Simulation summary

compound & space group & method & bulk modulus B$_0$ [GPa] \\
\hline
Mg$_3$N$_5$TiV & P2$_1$ & DFT-r2SCAN & 140 \\
CuHf$_2$HgZr$_2$ & P4/mmm & DFT-r2SCAN & 113 \\
Co$_7$GaNi$_8$ & Cmmm & DFT-r2SCAN & 213 \\
F$_3$OV & P2$_1$/c & DFT-r2SCAN & 13 \\
SrPbLa2Ni2Ru2O12 & P1 & DFT-r2SCAN & 162 \\
Cu$_3$S$_3$TeV & R3m & r2SCAN+rVV10 & 48 \\
L12-ordered AgAu$_3$ & - & DFT-r2SCAN & 140 \\
Fe$_2$O$_5$Pt & C2/c & r2SCAN+U & 207 \\